According to at 0 K, r2SCAN+rVV10, Mg<sub>3</sub>Te<sub>2</sub>Se (#9) has a largest clamped electro-optic coefficient of 0.99 pm/V, a clamped n³r along the optimal direction of 10.4 pm/V and a highest ratio of constant-strain n³r to relative permittivity along the field of 1.46 pm/V.
At the r2SCAN meta-GGA level, CaSc4Rh5 (P4/mmm) shows a heat of formation of -0.94 eV/atom.
According to rev-vdW-DF2, Zr<sub>3</sub>Te<sub>4</sub>S<sub>2</sub> (#12) has a V/N of 28.2 Å³/atom.
According to r2SCAN, for the best-conducting or the mean polarisation, RuSn<sub>2</sub> (#140) (remark: above a zero of ε1 at 2.06 eV that is too damped to count) has an E<sub>pl</sub> of the lowest plasmon mode (best-conducting or average polarization) of 15.88 eV.
According to r2SCAN meta-GGA, CdGeN<sub>2</sub> (#33) (remark: without LO-TO splitting) has an ω<sub>max</sub>(Γ) of 806 cm⁻¹.
According to PBE0, CsPbLaF6 (I4mm) has a computed smallest direct band-gap energy E<sub>g</sub>,dir of 7.21 eV, a ρ of 5.64 g/cm3 and an energy above the lowest-energy combination of other phases of 22 meV/atom.
According to r2SCAN+U, Ba<sub>2</sub>FeUO<sub>6</sub> (#225) has a magnetic moment of 0.60 μB per atom.
At the HSE06 with spin-orbit coupling level, RbTe (#194) shows a HSE06 band gap including spin–orbit coupling of 0.00 eV and a HSE06 topologically non-trivial gap of 0.00 eV.
At the r2SCAN+rVV10 level, TiRhGa (#194) shows a V/N of 14.4 Å³/atom.
At the HSE06 hybrid DFT level, LuYO<sub>2</sub>(O<sub>2</sub>) (#8) shows a V/N of 12.5 Å³/atom.
According to r2SCANh, Th2S3-type Ti<sub>2</sub>O<sub>3</sub> (#62) has a heat of formation of -3.20 eV/atom. As measured, Ti2O3 (R-3c) has a formation enthalpy of -1500 kJ/mol, or -3.1 eV/atom (298 K).
At the r2SCAN+rVV10 level, CaBi2Te4 (R-3m) shows a κ<sub>lat</sub> along the a axis at 300 K from the phonon Boltzmann equation in r2SCAN of 2.76 W/m-K, a lattice thermal conductivity along the b axis at 300 K (BTE, r2SCAN) of 2.76 W/m-K, a c-axis lattice thermal conductivity at 300 K from the Boltzmann transport equation with r2SCAN of 0.84 W/m-K, a mean free path above which phonons carry half of the heat at 300 K (Boltzmann transport, r²SCAN) of 28.6 nm, a Tr(κ<sub>L</sub>)/3 of the isotopically pure material at 300 K (BTE, r2SCAN functional) of 2.14 W/m-K and a four-phonon scattering rate of heat-carrying phonons normalized to their total rate at 300 K (Boltzmann equation, r2SCAN functional) of 9.0 %.